## tetragonal potassium nickel beryllium arsenide KNi4Be2As2 in I4/mmm
r2SCAN meta-GGA results
net magnetic moment μ: 0.0 μB per atom

## monoclinic rhodium lead bismuth antimonide Rh4PbBiSb2 in Pm
r2SCAN meta-GGA results
calculated VBM–CBM gap: 0.0 eV

## monoclinic Sr2BC3N3 in Cm
r2SCAN meta-GGA results
mean atomic volume: 17 Å3/atom

## rhombohedral Cu3K3PN in R3m
HSEsol results
calculated VBM–CBM gap: 2.2 eV

## monoclinic sodium silver tantalum oxide NaAg2TaO4 in P2/c
r2SCAN meta-GGA results
net magnetic moment μ: 0.0 μB per atom

## orthorhombic AgBaO2Cl in Fmmm
HSE06 hybrid DFT results
calculated VBM–CBM gap: 2.6 eV

## monoclinic potassium nickel oxide KNiO2 in C2/m
r²SCAN+U results
net magnetic moment μ: 0.0 μB per atom

## RhPd6Pt in Fm-3m
DFT (PBE) results
mean atomic volume: 15 Å3/atom

## hexagonal Ti-Nb compound Ti5Nb in P-62m
r2SCAN meta-GGA results
theoretical density: 5.25 g/cm³
ΔE vs. competing phases: 73 meV atom⁻¹
cohesive energy (E_coh): 4.90 eV/atom
Fermi-level density of states: 1.35 per eV per atom

## orthorhombic nickel zinc phosphide Ni2ZnP in Pmn21, without spin polarization
r2SCAN meta-GGA results
mean atomic volume: 12 Å3/atom

## monoclinic calcium lutetium hafnium oxide CaLu2HfO6 in P21
HSE06 hybrid DFT results
calculated smallest direct band-gap energy E_g,dir: 6.56 eV

## triclinic Na6Cu9P8O32 in P-1
r2SCAN meta-GGA results
remark: the magnetic order is undecided
site magnetic moment (max.): 0.70 Bohr magnetons
spontaneous magnetization: 0.02 T
energy change from FM to the most stable non-FM ordering: -10 meV per magnetic atom

## cubic K-Tl-Bi compound K2TlBi in Fm-3m
r²SCAN+rVV10 results
theoretical density: 5.76 g/cm³
ΔE vs. competing phases: 80 meV atom⁻¹
cohesive energy (E_coh): 2.01 eV/atom

## hexagonal sodium zinc antimonide NaZn4Sb3 in P63/mmc
r²SCAN+rVV10 results
ΔE_f: -0.1 eV/atom

## hexagonal W-Co compound W4Co3 in P6/mmm
r2SCAN meta-GGA results
mean atomic volume: 13 Å3/atom

## monoclinic manganese scandium titanium oxide MnScTiO4 in C2/c
r²SCAN+U+rVV10 results
mean atomic volume: 12 Å3/atom